Simulation summary

MgHg4S5 [I-4m2] | r2SCAN+rVV10 | calculated density 6.57 g/cm3 | decomposition energy (negative if stable) 50 meV atom⁻¹ | crystal binding energy relative to isolated atoms 2.50 eV atom⁻¹
KC8 [Fddd, #70] | r2SCAN | calculated density 1.99 g/cm3 | decomposition energy (negative if stable) -19 meV atom⁻¹ | crystal binding energy relative to isolated atoms 6.91 eV atom⁻¹ | density of states at the Fermi energy 0.20 per eV per atom